## free-standing brookite TiO$_{2}$(001) slab with 6 cation layers, indexed with a = 9.2 Å, b = 5.4 Å, c = 5.1 Å, 2 × (O → 2 F) per 50 Å² surface cell on each side
LDA on r²SCAN+rVV10 geometries results
remark: not checked against measurements; these methods wrongly put other TiO2 phases below rutile
energy relative to the bulk rutile (P42/mnm) phase and free HF and H2O at 0 K: -35.9 meV per cation
parent-crystal energy referenced to the bulk P42/mnm rutile phase: -31.7 meV per cation